Computed values

1. SiO₂-covered Si(111), Si atom (bonded to 3 O at 1.62 to 1.64 Å and 1 Si at 2.45 Å; 1.3 Å from the defect's centre; 6.1 Å into the amorphous SiO2 from the interface) at an O vacancy (charge 0; 5.6 Å into the amorphous SiO2 from the interface) in a stack: r2SCAN ΔSCF on HSE06 geometries (remark: atoms' shifts narrowly missed their lab check; one small model of the interface; the frozen core made Si's shifts 12% too large in test molecules) Si 2p core-level shift relative to the same atom in the defect-free structure -0.78 eV
2. model 3 of a 4H-SiC slab with SiO₂-covered polar surfaces, Si atom (bonded to 1 F at 1.60 Å and 3 C at 1.87 to 1.89 Å; bonded to the added F; 0.7 Å into the 4H-SiC from the interface at the Si face (0001) of 4H-SiC) at a Si dangling bond (backed by three C) with added F (charge 0; 0.1 Å into the amorphous SiO2 from the interface at the Si face (0001) of 4H-SiC) in a stack: r2SCAN ΔSCF on HSE06 geometries (remark: atoms' shifts narrowly missed their lab check; one small model of the interface; the frozen core made Si's shifts 12% too large in test molecules) Si 2p core-level shift relative to the same atom in the defect-free structure 0.87 eV
3. silicon (Si), B-N pair (B_Si–N_Si), charge 0, atom: Si with 1 N at 1.84 Å and 3 Si at 2.37 to 2.43 Å, 1.8 Å from the defect: HSE06 ΔSCF on r2SCAN geometries (remark: such values missed their lab check; one k-point can split like atoms by about 0.3 eV; the frozen core may make Si's shifts 10 to 20% too large) Si 2p binding energy shift with respect to the pristine bulk 0.98 eV